Calculated properties

Compound	Space group	Theory	Remark	Result
ZrPd$_6$Zn$_5$	Cmmm, orthorhombic	DFT (r2SCAN)	-	stiffness coefficient c$_{11}$ 202 GPa; stiffness coefficient c$_{12}$ 134 GPa; stiffness coefficient c$_{13}$ 138 GPa; stiffness coefficient c$_{22}$ 205 GPa; stiffness coefficient c$_{23}$ 138 GPa; stiffness coefficient c$_{33}$ 193 GPa
K$_2$Mg$_2$TeO$_6$	C2/m, monoclinic	DFT (r2SCAN)	-	stiffness coefficient c$_{11}$ 179 GPa; stiffness coefficient c$_{12}$ 62.5 GPa; stiffness coefficient c$_{13}$ 21.7 GPa; stiffness coefficient c$_{22}$ 207 GPa; stiffness coefficient c$_{23}$ 26.3 GPa; stiffness coefficient c$_{33}$ 146 GPa
Ba$_4$Mg$_3$Ag$_2$	C2/m, monoclinic	DFT (r2SCAN)	-	stiffness coefficient c$_{46}$ -2.5 GPa
La$_2$Cu$_3$AlGe$_4$	P$\bar{4}$m2, tetragonal	DFT (r2SCAN)	-	stiffness coefficient c$_{11}$ 159 GPa; stiffness coefficient c$_{12}$ 56.8 GPa; stiffness coefficient c$_{13}$ 68.6 GPa; stiffness coefficient c$_{33}$ 157 GPa; stiffness coefficient c$_{66}$ 51.9 GPa
Zr$_2$InSb$_2$	P4/mbm, tetragonal	DFT (r2SCAN)	elastically unstable	stiffness coefficient c$_{11}$ 56.7 GPa; stiffness coefficient c$_{12}$ 158 GPa; stiffness coefficient c$_{13}$ 55.8 GPa; stiffness coefficient c$_{33}$ 158 GPa; stiffness coefficient c$_{44}$ 52.4 GPa; stiffness coefficient c$_{66}$ 19.6 GPa
Ni$_3$Sb(PO$_4$)$_4$	Pm, monoclinic	r²SCAN+U	-	stiffness coefficient c$_{46}$ -5.8 GPa
FeGeO	Amm2, orthorhombic	DFT (r2SCAN)	-	stiffness coefficient c$_{44}$ 26.2 GPa; stiffness coefficient c$_{55}$ 26.7 GPa; stiffness coefficient c$_{66}$ 37.8 GPa
Ba$_2$Bi$_2$O$_7$	Imma, orthorhombic	DFT (r2SCAN)	-	stiffness coefficient c$_{11}$ 200 GPa; stiffness coefficient c$_{12}$ 88.6 GPa; stiffness coefficient c$_{13}$ 58.2 GPa; stiffness coefficient c$_{22}$ 166 GPa; stiffness coefficient c$_{23}$ 78.2 GPa; stiffness coefficient c$_{33}$ 190 GPa
MgIrPtGa	F$\bar{4}$3m, cubic	DFT (r2SCAN)	elastically unstable	stiffness coefficient c$_{11}$ 152 GPa; stiffness coefficient c$_{12}$ 209 GPa; stiffness coefficient c$_{44}$ 103 GPa
Zr$_2$RhGe$_2$	C2/m, monoclinic	DFT (r2SCAN)	-	stiffness coefficient c$_{44}$ 90.9 GPa; stiffness coefficient c$_{55}$ 79.5 GPa; stiffness coefficient c$_{66}$ 83.8 GPa; stiffness coefficient c$_{15}$ 5.0 GPa; stiffness coefficient c$_{25}$ 9.3 GPa; stiffness coefficient c$_{35}$ 4.6 GPa
Cs$_2$Na$_2$ThO$_4$	C2/m, monoclinic	DFT (r2SCAN)	-	stiffness coefficient c$_{11}$ 52.2 GPa; stiffness coefficient c$_{12}$ 17.9 GPa; stiffness coefficient c$_{13}$ 19.5 GPa; stiffness coefficient c$_{22}$ 122 GPa; stiffness coefficient c$_{23}$ 25.4 GPa; stiffness coefficient c$_{33}$ 99.9 GPa
LaMnC2	Amm2	DFT (r2SCAN)	-	stiffness coefficient c$_{11}$ 186 GPa; stiffness coefficient c$_{12}$ 48.1 GPa; stiffness coefficient c$_{13}$ 69.6 GPa; stiffness coefficient c$_{22}$ 288 GPa; stiffness coefficient c$_{23}$ 97.2 GPa; stiffness coefficient c$_{33}$ 253 GPa
Ca2Zn3Al6	P-62m	DFT (r2SCAN)	-	stiffness coefficient c$_{11}$ 138 GPa; stiffness coefficient c$_{12}$ 34.6 GPa; stiffness coefficient c$_{13}$ 30.7 GPa; stiffness coefficient c$_{33}$ 127 GPa; stiffness coefficient c$_{44}$ 36.9 GPa
Na$_3$AlS$_3$	P2$_1$/c, monoclinic	DFT (r2SCAN)	-	stiffness coefficient c$_{46}$ 4.7 GPa
LiSbS$_2$	R$\bar{3}$, rhombohedral	DFT (r2SCAN)	-	stiffness coefficient c$_{11}$ 51.4 GPa; stiffness coefficient c$_{12}$ 10.7 GPa; stiffness coefficient c$_{13}$ 11.7 GPa; stiffness coefficient c$_{33}$ 34.7 GPa; stiffness coefficient c$_{44}$ 13.3 GPa; stiffness coefficient c$_{14}$ -1.3 GPa
ScZr3	Pmm2	DFT (r2SCAN)	-	stiffness coefficient c$_{11}$ 153 GPa; stiffness coefficient c$_{12}$ 52.0 GPa; stiffness coefficient c$_{13}$ 48.0 GPa; stiffness coefficient c$_{22}$ 153 GPa; stiffness coefficient c$_{23}$ 52.5 GPa; stiffness coefficient c$_{33}$ 151 GPa